Computed values

HSE06 predicts that a single O vacancy in the near-interface region of an amorphous Al$_2$O$_3$/($\bar{2}$01)-oriented β-Ga$_2$O$_3$ structure (6.0 Å into the β-Ga2O3 from interface 1, at a site bonded to 4 Ga) (remark: one site in one model; a metastable level; this method missed its lab check; includes rebonding) has a vertical level above valence band of β-Ga2O3 (charge +2 to +1) of 4.54 eV, an E$_{rel}$ (q: +2 → +1, after the vertical transition) of 0.94 eV, a vertical level above valence band of β-Ga2O3 (charge +1 to +2) of 1.45 eV, an E$_{rel}$ (q: +1 → +2, after the vertical transition) of 2.14 eV and a mass-weighted atomic displacement on charge capture or emission, ΔQ (+2/+1) of 8.9 amu^½ Å.